compound	space group	functional	result
orthorhombic BaCaMo4O8	No. 38	r2SCAN	density of states within about 0.4 eV of the Fermi level 0.303 states/eV per atom; highest zone-centre vibration of the computed cell 609.6 cm⁻¹; energy of mixing from CaMo2O4 and BaMo2O4 in the Cmcm structure 2.326 meV/atom
cubic TaRu3	No. 221	optPBE-vdW	density of states within about 0.4 eV of the Fermi level 1.172 states/eV per atom